Computed values

r2SCAN+rVV10 gives the etch step (*Ge)GeHCl2 → *GeCl + GeHCl(g) (GeHCl leaving) on H-terminated Ge(111) (one H per surface Ge atom) (in-plane cell area of 1.25 nm²) (remark: its k-points omit Γ, so the gap may be too wide) a highest occupied level of the slab relative to the vacuum level before reaction of -5.13 eV, a lowest unoccupied level of the slab relative to the vacuum level before reaction of -3.64 eV, a top of the slab's occupied states relative to vacuum at the end of the step, with any evolved gas removed of -4.99 eV and a lowest unoccupied orbital energy ε_LUMO of the slab relative to E_vac (post-step, any volatile product removed) of -3.50 eV.